Calculated properties

At the r2SCAN meta-GGA level, SnCo2YC [Cmcm, no. 63] shows an EFG V_zz (Y) of 3.26 ×10²¹ V/m², an Y quadrupolar asymmetry parameter η_Q of 0.96, an EFG V_zz (Co) of 5.71 ×10²¹ V/m², a Co quadrupolar asymmetry parameter η_Q of 0.30, an abs(C_Q) for Co of 58.0 MHz and a position of the highest-frequency peak in the cobalt NQR spectrum of 12.3 MHz.
At the r2SCAN meta-GGA level, Co4LaGe4 [I4/m, no. 87] shows an EFG V_zz (La) of 13.1 ×10²¹ V/m², a La quadrupolar asymmetry parameter η_Q of 0.00, an abs(C_Q) for La of 65.4 MHz, a position of the highest-frequency peak in the lanthanum NQR spectrum of 14.0 MHz, an EFG V_zz (Co) of -5.50 ×10²¹ V/m² and a Co quadrupolar asymmetry parameter η_Q of 0.10.